Simulation summary

- Ge₁₅P (R3̄m), close dopant pair: AM05 density of states within about 0.4 eV of the Fermi energy 0.112 states/eV per atom
- Ru2Al3 (I4/mmm): optB88-vdW density of states within about 0.4 eV of the Fermi energy 0.304 states/eV per atom
- Co2CrFe3O8 (R-3m): PBE (remark: not the ground state) density of states within about 0.4 eV of the Fermi energy 0.644 states/eV per atom, spin polarization near the Fermi level -77.25 %, highest spin moment of any atom 2.730 μB, ΔH_mix relative to CoFe₂O₄ (Fd3̄m) and CoCr₂O₄ (Fd3̄m) -0.512 meV per atom
- C15 ZrNi₂: SCAN density of states within about 0.4 eV of the Fermi energy 0.877 states/eV per atom
- WCu₅ (P6₃22), Nb substitutional on W, 25% Nb doping: r2SCAN density of states within about 0.4 eV of the Fermi energy 0.601 states/eV per atom
- Ba2PdO3 (Immm), P substituting for O (next to 1 Pd), 1 in 15: PBEsol density of states within about 0.4 eV of the Fermi energy 0.320 states/eV per atom
- beta-strontium disilicide (I4₁/amd), K substitutional on Sr, 1/10 substitution: PBEsol density of states within about 0.4 eV of the Fermi energy 0.317 states/eV per atom
- HfTiSi4 (Amm2), neutral Ti vacancy, 30-atom cell: r2SCAN density of states within about 0.4 eV of the Fermi energy 0.225 states/eV per atom
- Hf3TaSe7Te (P3m1), Re substituting for Ta, 1 in 4: PW91 density of states within about 0.4 eV of the Fermi energy 0.222 states/eV per atom
- Zr2Rh (I4/mcm), Au substituting for Rh, 1 in 8: r2SCAN density of states within about 0.4 eV of the Fermi energy 1.179 states/eV per atom
- Ba₂TaZrO₆ (P4/mmm), neutral Ba monovacancy, supercell of 30 atoms: SCAN density of states within about 0.4 eV of the Fermi energy 0.089 states/eV per atom
- Ni₄GeSi₃ (Amm2): LAK density of states within about 0.4 eV of the Fermi energy 0.272 states/eV per atom
- TiMoS₂Se₂ (P6̄m2): r2SCAN (remark: doubtful) density of states within about 0.4 eV of the Fermi energy 0.359 states/eV per atom
- Mn₂P₂As₃Br₃ (P31m): rev-vdW-DF2 density of states within about 0.4 eV of the Fermi energy 0.258 states/eV per atom, spin polarization near the Fermi level 17.03 %, highest spin moment of any atom 3.986 μB
- VPt₃ (Pm3̄m), Ta substitutional on vanadium, 1/8 substitution: PBE density of states within about 0.4 eV of the Fermi energy 0.997 states/eV per atom, spin polarization near the Fermi level 69.70 %, total spin magnetic moment of the cell 9.841 μB, highest spin moment of any atom 1.576 μB
- TaWSi₄ (Cmmm), neutral Si monovacancy (next to 5 Si, 3 Ta and 2 W), supercell of 36 atoms: PBEsol density of states within about 0.4 eV of the Fermi energy 0.339 states/eV per atom
- HfSnTe₃S (Pm), neutral Te monovacancy (site 3 of 3), supercell of 24 atoms: LDA density of states within about 0.4 eV of the Fermi energy 0.294 states/eV per atom
- GaBPAs (R3m), neutral Ga antisite on the As site, supercell of 28 atoms: r2SCAN density of states within about 0.4 eV of the Fermi energy 0.136 states/eV per atom
- Sn₇Si (I4̄2m): PBEsol density of states within about 0.4 eV of the Fermi energy 0.460 states/eV per atom
- WHf₃Se₈ (Pmm2), Br substitutional on Se (site 2 of 4), 1/16 substitution: PBE+D3(BJ) density of states within about 0.4 eV of the Fermi energy 0.503 states/eV per atom
- CaCd₃Ge (P4/nmm): rSCAN density of states within about 0.4 eV of the Fermi energy 0.379 states/eV per atom
- C15 NaAu₂, neutral Na antisite on the Au site, supercell of 24 atoms: PBEsol density of states within about 0.4 eV of the Fermi energy 0.254 states/eV per atom
- TaWMo2 (Fm-3m), Nb substituting for Mo, 1 in 16: LDA density of states within about 0.4 eV of the Fermi energy 0.489 states/eV per atom
- Si₆CGe₅ (P3m1), As substitutional on Ge (site 1 of 5), 1/15 substitution: LDA density of states within about 0.4 eV of the Fermi energy 0.112 states/eV per atom
- PtCu₄ (Immm): r2SCAN density of states within about 0.4 eV of the Fermi energy 0.347 states/eV per atom
- Hf₃TiC₂N₂ (P4mm), neutral N monovacancy (next to 2 Hf and 4 Ti), supercell of 32 atoms: PBE density of states within about 0.4 eV of the Fermi energy 0.251 states/eV per atom
- PtPdSe₄ (P2/m): LDA density of states within about 0.4 eV of the Fermi energy 0.355 states/eV per atom
- Ti₆InAlC₂ (P4/mmm), Zn substitutional on Al, 1/4 substitution: PBEsol density of states within about 0.4 eV of the Fermi energy 0.654 states/eV per atom
- molybdenum mononitride (P6₃/mmc), W substitutional on Mo (site 1 of 2), 6.25% W doping: r2SCAN density of states within about 0.4 eV of the Fermi energy 0.380 states/eV per atom
- TiOHCl (Pmm2): PBE density of states within about 0.4 eV of the Fermi energy 0.396 states/eV per atom, spin polarization near the Fermi level 21.24 %, highest spin moment of any atom 1.104 μB
- TaMoC₂ (P6̄m2): PBE density of states within about 0.4 eV of the Fermi energy 0.507 states/eV per atom
- TaWMoP₃ (P3m1), Ti substitutional on Ta, 1/4 substitution: r2SCAN density of states within about 0.4 eV of the Fermi energy 0.394 states/eV per atom